Relaxed structures from a DFT study of Ni on In's site at the P core of the 30° Shockley partial in InP (F-43m)

They can include metastable forms and reference structures, such as a clean host or a free molecule. Learned potentials proposed many of the starting structures, and made any amorphous part.

The defect in the dipole's cell (In287NiP288, net moment 1 μB), relaxed in r2SCAN:
576
Lattice="22.3452 -20.4671 0.9988 21.172 20.4671 -0.9253 0 0 16.707" pbc="T T T"
P 13.006 9.784 -0.402
P 27.515 9.781 -0.256
In 15.431 10.629 -0.277
In 29.909 10.656 -0.345
P 15.465 13.195 -0.255
P 17.894 6.385 -0.226
P 25.143 6.373 -0.193
In 20.312 7.224 -0.19
In 27.545 7.228 -0.25
P 20.285 9.78 -0.207
In 22.698 10.628 -0.203
P 22.701 13.182 -0.164
In 17.891 14.041 -0.176
In 25.109 14.038 -0.198
In 25.212 3.818 -0.127
P 17.963 16.601 -0.086
P 25.133 16.586 -0.112
In 20.392 17.468 -0.062
In 15.815 0.439 0.047
In 22.934 0.408 0.029
In 27.99 -2.993 0.245
P 13.468 -0.463 0.161
In 13.521 -3.013 0.292
P 30.527 -7.248 0.399
P 32.975 -3.756 0.381
In 11.158 -6.499 0.502
In 32.945 -6.343 0.491
P 11.185 -3.978 0.535
P 8.735 -7.274 0.612
In 6.348 -2.986 0.734
In 35.416 -2.934 0.844
P 6.579 -0.475 1.122
P 42.949 -0.441 1.088
In 4.203 0.4 1.081
In 40.556 0.427 1.147
P 35.611 -0.394 1.256
P 4.444 2.955 1.267
In 6.938 3.648 1.42
In 35.927 3.901 1.514
P 6.95 6.264 1.469
P 35.969 6.449 1.554
In 9.355 7.169 1.634
P 9.728 -0.436 1.655
P 11.888 2.948 1.722
P 33.524 3.128 1.691
In 31.144 7.297 1.705
P 31.129 9.84 1.728
In 11.79 10.653 1.67
In 14.293 3.826 1.845
P 14.245 6.384 1.765
P 28.763 6.389 1.83
P 16.654 9.787 1.822
In 26.311 10.631 1.84
In 28.82 3.831 1.901
P 21.526 6.373 1.905
In 16.666 7.228 1.851
In 23.935 7.223 1.897
P 23.905 9.777 1.883
In 19.073 10.632 1.879
P 19.091 13.19 1.915
P 26.307 13.182 1.874
In 21.507 14.043 1.932
P 31.267 -0.459 1.998
P 19.183 2.974 1.956
P 26.427 2.965 1.963
In 21.594 3.818 1.974
P 21.561 16.598 2.023
In 23.974 17.465 2.002
P 24.173 -0.45 2.116
In 12.104 0.424 2.131
In 19.337 0.424 2.136
In 26.569 0.411 2.085
In 21.95 -16.626 2.249
P 16.936 -0.425 2.184
P 19.532 -17.483 2.291
P 22.01 -14.067 2.335
In 24.434 -13.228 2.348
In 21.994 -6.398 2.341
P 21.924 -3.842 2.264
In 17.089 -2.978 2.297
In 24.338 -3.002 2.275
In 33.509 0.661 2.326
In 17.205 -13.185 2.395
P 24.448 -10.665 2.376
P 17.201 -10.633 2.423
In 19.612 -9.793 2.376
In 26.875 -9.835 2.425
P 26.858 -7.269 2.39
P 19.58 -7.237 2.357
In 14.746 -6.389 2.444
P 29.229 -3.851 2.363
P 14.695 -3.836 2.401
In 31.646 -2.965 2.403
In 29.276 -6.413 2.465
In 9.874 -2.934 2.475
P 31.726 -10.712 2.568
In 12.369 -9.797 2.562
P 12.349 -7.25 2.605
P 34.161 -7.232 2.605
In 7.536 -6.436 2.713
In 36.594 -6.407 2.824
P 7.547 -3.902 2.763
Ni 7.863 0.375 2.77
P 36.657 -3.843 2.911
In 39.106 -3.009 3.009
P 2.953 -0.45 3.114
In 0.581 0.435 3.15
P 39.367 -0.458 3.225
In 36.982 0.382 3.328
P 8.202 2.563 3.439
P 37.1 2.965 3.561
P 10.582 6.27 3.734
In 34.774 7.285 3.66
In 10.527 3.664 3.754
In 32.378 3.993 3.809
P 32.347 6.519 3.795
In 12.988 7.19 3.836
P 13.003 9.772 3.776
In 29.926 10.666 3.833
In 27.557 7.241 3.922
P 27.527 9.794 3.918
In 15.426 10.628 3.9
P 15.454 13.195 3.923
P 15.524 2.973 3.969
P 30.039 2.967 3.971
In 17.947 3.815 4.028
In 25.218 3.821 4.046
P 17.889 6.375 3.951
P 25.155 6.377 3.982
In 20.307 7.223 3.987
P 20.29 9.783 3.968
In 22.704 10.642 3.973
P 22.724 13.201 4.008
In 17.88 14.039 4.005
In 25.134 14.077 3.97
In 30.121 0.388 4.127
P 22.819 2.966 4.069
P 17.942 16.598 4.104
P 25.215 16.636 4.051
In 20.366 17.464 4.119
P 27.736 -0.459 4.209
P 20.582 -0.438 4.211
In 15.625 0.426 4.222
In 22.977 0.414 4.199
P 23.14 -17.477 4.335
In 25.578 -16.639 4.346
In 20.714 -2.991 4.348
P 13.183 -0.423 4.334
In 18.325 -16.624 4.389
P 25.639 -14.075 4.437
In 20.804 -13.211 4.428
P 23.207 -7.25 4.438
In 18.375 -6.391 4.449
P 25.562 -3.858 4.382
P 18.312 -3.838 4.378
In 27.979 -3.005 4.425
P 18.391 -14.062 4.469
In 28.077 -13.253 4.507
P 20.813 -10.651 4.462
P 28.098 -10.68 4.522
In 16.001 -9.789 4.523
In 23.232 -9.809 4.459
P 15.971 -7.24 4.515
In 25.629 -6.418 4.466
P 32.988 -3.738 4.548
In 13.446 -2.969 4.461
P 13.599 -10.641 4.616
In 30.52 -9.817 4.633
P 30.532 -7.238 4.572
P 11.022 -3.727 4.649
In 11.098 -6.316 4.653
In 32.95 -6.328 4.662
P 6.794 -0.288 4.698
P 8.732 -7.252 4.794
In 6.441 -2.861 4.822
In 35.456 -2.977 5.011
In 4.335 0.421 5.114
In 33.594 0.654 5.139
P 42.88 -0.444 5.286
In 40.498 0.43 5.361
P 4.473 2.978 5.416
In 6.962 3.73 5.404
P 35.839 -0.471 5.463
P 6.95 6.317 5.58
In 35.959 3.91 5.665
P 35.98 6.455 5.735
In 9.364 7.183 5.781
In 11.793 10.661 5.84
P 11.85 2.886 5.924
P 33.573 3.105 5.865
P 14.233 6.357 5.946
In 31.142 7.303 5.904
P 31.13 9.844 5.913
In 14.269 3.791 6.035
In 28.817 3.834 6.038
P 28.762 6.391 6.005
In 16.656 7.214 6.025
P 16.651 9.777 5.994
In 26.312 10.636 6.011
P 19.19 2.975 6.128
P 26.426 2.966 6.14
In 21.599 3.82 6.146
P 21.529 6.376 6.079
In 23.938 7.226 6.067
P 23.906 9.781 6.057
In 19.072 10.626 6.052
P 19.097 13.186 6.086
P 26.3 13.188 6.05
In 21.513 14.048 6.099
In 23.992 17.487 6.14
P 31.479 -0.385 6.204
P 21.579 16.605 6.184
P 16.951 -0.432 6.27
P 24.162 -0.45 6.313
In 19.348 0.423 6.266
In 26.554 0.412 6.29
In 21.935 -16.618 6.425
In 17.087 -2.983 6.449
P 19.518 -17.479 6.468
P 22.006 -14.059 6.512
In 24.427 -13.213 6.517
P 24.449 -10.652 6.55
P 19.58 -7.235 6.543
In 21.994 -6.397 6.523
P 14.693 -3.847 6.519
P 21.924 -3.841 6.451
P 29.258 -3.826 6.534
In 24.337 -3.003 6.456
In 12.092 0.402 6.545
In 17.214 -13.18 6.571
P 17.203 -10.628 6.609
In 19.615 -9.79 6.556
In 26.877 -9.82 6.599
P 26.868 -7.254 6.565
In 14.748 -6.399 6.598
In 29.29 -6.394 6.638
In 31.677 -2.918 6.571
P 31.73 -10.702 6.738
In 12.371 -9.8 6.694
P 12.346 -7.253 6.682
P 34.16 -7.226 6.779
In 7.513 -6.391 6.875
P 7.502 -3.836 6.932
In 9.922 -3.084 6.893
In 36.595 -6.412 7.012
P 36.65 -3.849 7.115
In 7.661 0.443 7.066
In 39.091 -2.996 7.199
P 3.018 -0.422 7.172
In 0.625 0.435 7.266
P 39.316 -0.441 7.456
In 36.937 0.469 7.568
P 8.102 2.946 7.589
P 9.914 -0.615 7.699
P 37.107 3.019 7.75
In 34.766 7.302 7.832
In 10.56 3.729 7.937
P 10.578 6.314 7.907
P 13.008 9.785 7.948
In 32.37 3.909 7.951
P 32.362 6.46 7.968
In 12.994 7.208 8.01
In 29.9 10.671 7.999
P 15.557 2.976 8.145
P 30.01 3.003 8.144
P 17.896 6.388 8.126
In 27.546 7.229 8.096
P 20.286 9.783 8.144
P 27.513 9.783 8.093
In 15.435 10.625 8.076
In 22.699 10.632 8.148
P 15.469 13.19 8.099
In 25.106 14.046 8.148
In 30.202 0.46 8.242
P 22.811 2.964 8.247
In 17.966 3.835 8.2
In 25.213 3.82 8.22
P 25.143 6.375 8.158
In 20.313 7.227 8.162
P 22.701 13.187 8.186
In 17.895 14.04 8.177
P 25.131 16.598 8.226
P 17.969 16.6 8.268
In 20.397 17.47 8.289
P 20.529 -0.434 8.393
P 27.812 -0.44 8.37
In 15.849 0.441 8.384
In 22.935 0.409 8.38
P 23.151 -17.476 8.496
In 25.584 -16.622 8.489
In 20.695 -2.986 8.525
P 13.512 -0.477 8.481
In 18.346 -16.61 8.575
P 25.639 -14.064 8.602
In 20.811 -13.204 8.609
P 20.821 -10.645 8.641
In 23.239 -9.804 8.638
P 23.217 -7.245 8.615
In 18.359 -6.385 8.627
In 25.638 -6.407 8.641
P 18.286 -3.829 8.555
P 25.579 -3.846 8.558
In 13.537 -3.028 8.637
In 27.997 -2.992 8.593
P 18.398 -14.052 8.65
In 28.08 -13.26 8.657
P 28.099 -10.684 8.691
In 15.986 -9.783 8.701
P 15.948 -7.228 8.695
P 30.529 -7.239 8.748
P 32.971 -3.747 8.728
P 13.571 -10.611 8.794
In 30.519 -9.819 8.806
In 11.168 -6.55 8.829
In 32.948 -6.337 8.84
P 11.212 -4.038 8.833
P 8.722 -7.252 8.946
In 6.346 -2.98 9.057
P 6.408 -0.419 9.141
In 35.416 -2.963 9.191
In 4.07 0.463 9.336
P 42.97 -0.439 9.448
In 40.582 0.428 9.513
P 35.664 -0.415 9.621
P 4.412 2.999 9.601
In 6.87 3.818 9.656
P 6.927 6.377 9.781
P 9.958 -0.622 9.946
In 35.965 3.921 9.862
P 35.975 6.464 9.909
In 9.364 7.193 9.969
In 31.139 7.307 10.05
In 11.796 10.661 10.018
P 11.893 2.924 10.072
P 33.549 3.157 10.07
P 14.246 6.382 10.118
P 31.124 9.85 10.073
In 14.3 3.823 10.199
In 28.81 3.841 10.239
P 28.76 6.396 10.181
In 16.668 7.226 10.205
In 23.934 7.226 10.247
P 16.655 9.786 10.177
P 23.904 9.781 10.234
In 19.075 10.631 10.232
In 26.31 10.635 10.189
P 26.304 13.188 10.222
P 19.184 2.974 10.309
P 26.422 2.967 10.314
In 21.593 3.82 10.324
P 21.525 6.375 10.258
P 19.094 13.19 10.269
In 21.51 14.045 10.285
In 23.983 17.468 10.345
P 31.31 -0.45 10.406
In 26.568 0.414 10.433
P 21.569 16.602 10.375
P 16.938 -0.425 10.538
P 24.173 -0.449 10.469
In 12.229 0.411 10.482
In 19.338 0.424 10.489
In 33.552 0.678 10.507
P 19.541 -17.48 10.644
In 21.955 -16.62 10.598
P 21.925 -3.841 10.619
In 24.34 -3.003 10.629
P 22.015 -14.062 10.689
In 17.215 -13.179 10.749
In 24.436 -13.217 10.698
P 24.451 -10.656 10.729
In 19.616 -9.79 10.731
P 26.863 -7.261 10.742
P 19.581 -7.234 10.712
In 21.996 -6.397 10.697
P 29.239 -3.841 10.717
In 17.091 -2.977 10.651
P 17.203 -10.627 10.779
In 26.877 -9.827 10.772
In 14.744 -6.393 10.797
In 29.283 -6.407 10.817
P 14.696 -3.839 10.757
In 9.951 -3.081 10.814
In 31.664 -2.981 10.769
P 31.729 -10.693 10.917
In 12.37 -9.8 10.916
P 12.346 -7.253 10.958
P 34.166 -7.225 10.955
In 7.529 -6.417 11.055
P 7.547 -3.867 11.103
In 7.806 0.432 11.121
In 36.602 -6.411 11.177
P 36.665 -3.845 11.264
In 39.117 -3.013 11.364
P 2.985 -0.442 11.451
In 0.6 0.432 11.511
P 39.386 -0.459 11.593
In 37.017 0.413 11.68
P 8.134 2.922 11.738
P 37.121 2.983 11.916
In 34.775 7.294 12.016
In 10.59 3.717 12.1
P 10.586 6.305 12.083
P 32.344 6.531 12.144
P 13.007 9.783 12.128
In 32.344 4.011 12.159
In 13 7.206 12.189
In 29.921 10.674 12.177
P 15.525 2.972 12.326
P 30.016 2.986 12.325
P 17.888 6.374 12.306
P 25.15 6.379 12.333
In 20.306 7.22 12.341
In 27.55 7.246 12.272
P 20.287 9.779 12.322
P 27.523 9.798 12.269
In 15.431 10.633 12.255
In 22.7 10.633 12.327
P 15.459 13.2 12.28
In 25.125 14.052 12.327
P 22.813 2.966 12.42
In 17.949 3.815 12.382
In 25.21 3.824 12.395
P 22.715 13.191 12.363
In 17.887 14.04 12.36
P 25.189 16.609 12.405
In 22.967 0.413 12.548
In 30.095 0.421 12.487
P 17.953 16.601 12.46
In 20.38 17.465 12.477
P 27.729 -0.46 12.559
P 20.572 -0.44 12.567
In 15.643 0.425 12.589
P 23.139 -17.477 12.688
In 18.353 -16.616 12.747
In 25.565 -16.621 12.698
P 25.566 -3.861 12.737
P 18.308 -3.837 12.735
In 20.712 -2.992 12.702
P 13.202 -0.426 12.717
P 18.399 -14.056 12.826
P 25.636 -14.063 12.794
In 20.815 -13.209 12.787
P 20.819 -10.649 12.818
In 23.238 -9.81 12.818
P 23.211 -7.251 12.793
In 18.372 -6.39 12.803
In 25.634 -6.422 12.824
In 13.458 -2.975 12.824
In 27.983 -3.008 12.781
In 28.065 -13.228 12.866
P 28.095 -10.662 12.878
In 15.999 -9.786 12.878
P 15.966 -7.237 12.872
P 30.531 -7.235 12.927
P 32.986 -3.754 12.911
P 13.593 -10.632 12.978
In 30.521 -9.813 12.987
In 11.103 -6.333 13.021
In 32.952 -6.344 13.019
P 11.037 -3.744 13.037
P 8.725 -7.244 13.137
In 6.43 -2.988 13.243
P 6.738 -0.437 13.348
In 35.447 -2.997 13.355
In 4.303 0.415 13.493
P 42.921 -0.444 13.663
In 40.529 0.43 13.727
In 33.551 0.673 13.664
P 35.792 -0.462 13.764
P 4.451 2.971 13.769
In 6.895 3.792 13.84
In 35.972 3.916 14.019
P 6.94 6.359 13.95
P 35.976 6.459 14.089
In 9.368 7.192 14.145
P 33.563 3.138 14.204
In 11.795 10.661 14.197
P 11.839 2.897 14.278
P 14.231 6.361 14.301
In 31.134 7.313 14.254
P 31.125 9.853 14.259
In 14.268 3.794 14.389
In 28.796 3.848 14.399
P 21.527 6.372 14.434
P 28.754 6.402 14.356
In 16.656 7.215 14.381
In 23.936 7.221 14.423
P 16.65 9.778 14.35
P 23.903 9.775 14.412
In 19.072 10.626 14.408
In 26.309 10.626 14.369
P 19.098 13.186 14.442
P 26.298 13.176 14.408
P 19.188 2.973 14.483
P 26.411 2.967 14.49
In 21.598 3.817 14.501
In 21.515 14.045 14.459
P 21.583 16.603 14.544
In 24.001 17.475 14.512
P 16.944 -0.432 14.645
P 31.43 -0.409 14.551
In 19.343 0.422 14.628
In 26.531 0.414 14.636
P 24.146 -0.454 14.66
P 19.53 -17.479 14.829
In 21.949 -16.624 14.791
P 21.922 -3.844 14.804
In 17.085 -2.983 14.809
In 24.335 -3.006 14.81
P 22.013 -14.065 14.872
In 17.214 -13.18 14.926
In 24.436 -13.219 14.89
P 24.453 -10.658 14.911
In 19.614 -9.792 14.91
P 26.869 -7.264 14.926
P 19.579 -7.236 14.895
In 21.993 -6.4 14.877
P 14.691 -3.843 14.889
P 29.254 -3.83 14.893
In 31.679 -2.949 14.942
In 12.068 0.41 14.915
P 17.201 -10.628 14.962
In 26.883 -9.834 14.972
In 14.745 -6.395 14.958
In 29.289 -6.4 14.999
P 31.73 -10.695 15.093
In 12.365 -9.787 15.06
P 12.34 -7.237 15.065
P 34.162 -7.227 15.137
In 7.524 -6.436 15.251
P 7.516 -3.896 15.336
In 9.908 -3.066 15.275
In 36.594 -6.403 15.364
P 36.643 -3.836 15.467
In 39.09 -2.997 15.55
P 3.091 -0.439 15.596
In 0.678 0.422 15.658
In 7.641 0.409 15.651
P 39.283 -0.438 15.787
In 36.895 0.468 15.928
P 8.091 2.934 15.949
P 9.912 -0.602 16.099
P 37.096 3.017 16.105
In 34.761 7.299 16.193
In 10.551 3.731 16.303
In 32.349 3.916 16.324
P 10.573 6.315 16.264
P 32.353 6.465 16.311
In 12.991 7.207 16.367
P 15.551 2.976 16.498
P 29.992 3.002 16.488
In 30.158 0.459 16.603
P 22.81 2.962 16.602
In 17.962 3.832 16.553
P 20.529 -0.435 16.749
P 27.776 -0.445 16.707
P 23.163 -17.486 16.862
In 18.339 -16.614 16.93
In 25.599 -16.65 16.881
P 25.574 -3.852 16.911
P 18.287 -3.831 16.911
In 20.695 -2.988 16.879
P 18.395 -14.055 17.003
P 25.649 -14.087 16.97
In 20.808 -13.208 16.964
P 20.819 -10.649 16.994
In 23.237 -9.809 16.995
P 15.949 -7.229 17.05
P 23.215 -7.249 16.969
In 18.358 -6.387 16.981
In 25.635 -6.412 16.998
In 28.095 -13.298 17.072
P 28.103 -10.713 17.066
P 13.57 -10.614 17.149
In 15.984 -9.784 17.056
In 30.518 -9.829 17.168
